DFT results

Compound  Symmetry  Functional  Result
Sc3Ni2RhSn3  P-62m  r2SCAN  mean net atomic charge of Sc from Bader analysis 1.54 e; mean net atomic charge of Ni from Bader analysis -1.14 e; mean net atomic charge of Rh from Bader analysis -1.23 e; mean net atomic charge of Sn from Bader analysis -0.37 e
ScCu6Ga4  P-6m2  r2SCAN  mean net atomic charge of Sc from Bader analysis 1.58 e; mean net atomic charge of Cu from Bader analysis -0.23 e; mean net atomic charge of Ga from Bader analysis -0.05 e
LaIr4Si2  P42/mnm  r2SCAN  mean net atomic charge of La from Bader analysis 1.60 e; mean net atomic charge of Ir from Bader analysis -0.77 e; mean net atomic charge of Si from Bader analysis 0.75 e
PdZn2  C2/c  r2SCAN  mean net atomic charge of Pd from Bader analysis -0.62 e; mean net atomic charge of Zn from Bader analysis 0.31 e
Cs3GaSe3  P2_1/c  r2SCAN+rVV10  mean net atomic charge of Cs from Bader analysis 0.78 e; mean net atomic charge of Ga from Bader analysis 1.04 e; mean net atomic charge of Se from Bader analysis -1.12 e
TlBaMoF6  P-31c  r2SCAN+U  mean net atomic charge of Tl from Bader analysis 0.89 e; mean net atomic charge of Ba from Bader analysis 1.76 e; mean net atomic charge of Mo from Bader analysis 2.14 e; mean net atomic charge of F from Bader analysis -0.80 e
SrTeS3  Pnma  r2SCAN+rVV10  mean net atomic charge of Sr from Bader analysis 1.60 e; mean net atomic charge of Te from Bader analysis 1.17 e; mean net atomic charge of S from Bader analysis -0.93 e
BaPtGaAl2  I4mm  r2SCAN  mean net atomic charge of Ba from Bader analysis 1.22 e; mean net atomic charge of Pt from Bader analysis -2.70 e; mean net atomic charge of Ga from Bader analysis -1.18 e; mean net atomic charge of Al from Bader analysis 1.33 e
ErCuO3  Pbcm  r2SCAN  mean net atomic charge of Er from Bader analysis 2.24 e; mean net atomic charge of Cu from Bader analysis 1.26 e; mean net atomic charge of O from Bader analysis -1.17 e
Ca2TiPt7P3  I-4m2  r2SCAN  mean net atomic charge of Ca from Bader analysis 1.44 e; mean net atomic charge of Ti from Bader analysis 1.71 e; mean net atomic charge of Pt from Bader analysis -0.58 e; mean net atomic charge of P from Bader analysis -0.17 e
La5ZnGe2  I4/mcm  r2SCAN  mean net atomic charge of La from Bader analysis 1.00 e; mean net atomic charge of Zn from Bader analysis -1.73 e; mean net atomic charge of Ge from Bader analysis -1.63 e
RbTlTeCl6  P-31c  r2SCAN+rVV10  mean net atomic charge of Rb from Bader analysis 0.88 e; mean net atomic charge of Tl from Bader analysis 0.79 e; mean net atomic charge of Te from Bader analysis 1.85 e; mean net atomic charge of Cl from Bader analysis -0.59 e
Ti2V2Rh  I4/mmm  r2SCAN  mean net atomic charge of Ti from Bader analysis 1.09 e; mean net atomic charge of V from Bader analysis -0.26 e; mean net atomic charge of Rh from Bader analysis -1.66 e
Ti6Pd5Sn  Immm  r2SCAN  mean net atomic charge of Ti from Bader analysis 1.19 e; mean net atomic charge of Pd from Bader analysis -1.30 e; mean net atomic charge of Sn from Bader analysis -0.65 e
La2PtAuZn4  Amm2  r2SCAN  mean net atomic charge of La from Bader analysis 1.47 e; mean net atomic charge of Pt from Bader analysis -1.43 e; mean net atomic charge of Au from Bader analysis -1.24 e; mean net atomic charge of Zn from Bader analysis -0.07 e
Ni9Al3C  P4/mmm  r2SCAN  mean net atomic charge of Ni from Bader analysis -0.52 e; mean net atomic charge of Al from Bader analysis 1.89 e; mean net atomic charge of C from Bader analysis -0.99 e